Calculated properties

Within HSE06, C20H8NiS12 (P-1, No. 2) is found to have a calculated direct band gap of 0.14 eV, a calculated band gap with SOC of 0.12 eV and a calculated Eg^dir (with SOC) of 0.14 eV.